First-principles data

| crystal | symmetry | functional | bulk modulus K [GPa] |
|---|---|---|---|
| Zr3CN | Imm2 | r2SCAN | 177 |
| GaIn3Zn4Ag4 | P3m1 | r2SCAN | 71 |
| CuAg3In4Te8 | Cm | SevenNet-0 (machine-learned potential) | 34 |
| Cd4Mg2YLa | P4/mmm | PBEsol | 58 |
| Pd2SrP4 | I4/mmm | r2SCAN | 100 |
| Nb4TiTaGe4 | P4/m | PET-OMAD-S (machine-learned potential) | 167 |
| Al2CuCo | Fm-3m | SevenNet-0 (machine-learned potential) | 149 |
| Tl4STe | P-1 | r2SCAN | 17 |
| Fe2PtCoNi5 | Cm | EAM (force field) | 178 |
| Cu2PtCo | I-4m2 | EAM (force field) | 171 |
| BiZrSc | P4/nmm | MACE-MPA-0 (machine-learned potential) | 71 |
| Hf2WAl3 | R-3m | PBEsol | 151 |